{"formula": "gaseous GeMe2Cl2⁻", "case": "doublet, anion of: dichlorodimethylgermane", "xc": "ωB97X-D3(BJ)", "Hirshfeld charge on the Ge atom [e]": 0.20, "Hirshfeld charge on each methyl ligand [e]": -0.18, "Hirshfeld charge on each Cl atom [e]": -0.42, "Hirshfeld spin population on the Ge atom": 0.56, "Hirshfeld spin population on each methyl ligand": 0.07, "Hirshfeld spin population on each Cl atom": 0.15}
{"formula": "gaseous GeHCl2", "case": "name: dichlorogermyl radical", "xc": "ωB97X-D3(BJ)", "Hirshfeld charge on the Ge atom [e]": 0.33, "Hirshfeld charge on the H atom [e]": -0.03, "Hirshfeld charge on each Cl atom [e]": -0.15, "Hirshfeld spin population on the Ge atom": 0.66, "Hirshfeld spin population on the H atom": 0.11, "Hirshfeld spin population on each Cl atom": 0.11}
{"formula": "gaseous Ge(dmamp)⁺", "case": "singlet, cation of: (1-dimethylamino-2-methyl-2-propoxo)germanium", "xc": "ωB97X-D3(BJ)", "Hirshfeld charge on the Ge atom [e]": 0.56, "Hirshfeld charge on the 1-dimethylamino-2-methyl-2-propoxo ligand [e]": 0.44}
{"formula": "gaseous GeF4(SMe2)⁺", "case": "doublet, in loosely held pieces, cation of: (dimethyl sulfide)tetrafluorogermanium", "xc": "ωB97X-D3(BJ)", "Hirshfeld charge on the Ge atom [e]": 0.79, "least positive Hirshfeld charge on one F atom [e]": -0.20, "most positive Hirshfeld charge on one F atom [e]": -0.18, "Hirshfeld spin population on the Ge atom": 0.00, "lowest Hirshfeld spin population on one F atom": 0.00, "highest Hirshfeld spin population on one F atom": 0.01}